DFT results

ordered Sr0.25Ca0.75Te0.25S0.75 (Amm2)
functional: HSE06
calculated band gap: 2.61 eV

Sc5P4As (Immm)
functional: r2SCAN
density of states within about 0.4 eV of the Fermi level: 0.115 states/eV per atom
highest zone-centre vibration of the computed cell: 344.0 cm⁻¹